Formula; Space group; System; Method; Remark; (+/2+) CTL above the VBM [eV]; (+/2+) CTL below the CBM [eV]; (0/+) CTL above the VBM [eV]; (0/+) CTL below the CBM [eV]
ZnInGaO4; R3m; Rh on Zn's site; r2SCAN with HSE06 band edges; "less sure for a partly filled d or f shell; the host's gap may be too narrow"; 1.40; 1.62; 2.97; 0.06